rhombohedral Al2Co4MnCr in R-3m, No. 166 was studied in PET-OMat-S (machine-learned potential) (remark: without LO-TO splitting), where its highest optical phonon frequency at Γ equals 350 cm⁻¹. Within r²SCAN, rhombohedral AlMgAsSe in R3m, No. 160 (remark: without LO-TO splitting) is found to have a highest optical phonon frequency at Γ of 344 cm⁻¹. Within SevenNet-l3i5 (machine-learned potential), orthorhombic NiPtCo2 in Amm2, No. 38 (remark: without LO-TO splitting) is found to have a highest optical phonon frequency at Γ of 260 cm⁻¹. Within MACE-MPA-0 (machine-learned potential), orthorhombic In2AgPdNi2 in Amm2, No. 38 (remark: without LO-TO splitting) is found to have a highest optical phonon frequency at Γ of 226 cm⁻¹. Within GGA-PBEsol, rhombohedral Sn6BiPt in R-3, No. 148 (remark: without LO-TO splitting) is found to have a highest optical phonon frequency at Γ of 161 cm⁻¹. Within r²SCAN, monoclinic HgK2Cl4 in C2/m, No. 12 (remark: without LO-TO splitting) is found to have a highest optical phonon frequency at Γ of 261 cm⁻¹. trigonal Sn4AgAuPd2 in P-3m1, No. 164 was studied in HSE06 (remark: without LO-TO splitting), where its highest optical phonon frequency at Γ equals 173 cm⁻¹. monoclinic Al2SSe2 in Cc, No. 9 was studied in PET-OMat-S (machine-learned potential) (remark: without LO-TO splitting), where its highest optical phonon frequency at Γ equals 476 cm⁻¹.